crystal & symmetry & method & stiffness matrix element C44 [GPa] & Voigt-Reuss-Hill Poisson ratio ν$_{VRH}$ & aggregate compressional wave velocity V$_P$ [km s⁻¹] & transverse acoustic velocity v$_T$ in polycrystalline form [km s⁻¹] & Debye temperature Θ$_D$ from the average sound velocity [K] \\
\hline
tetragonal LaRhAsF & P4/nmm & PET-MAD-S 1.6 (machine-learned potential) & 56.36 & 0.316 & 4.477 & 2.320 & 296.9 \\
tetragonal NbVW$_2$ & P4/mmm & SevenNet-l3i5 (machine-learned potential) & 55.87 & 0.404 & 4.986 & 1.999 & 268.0 \\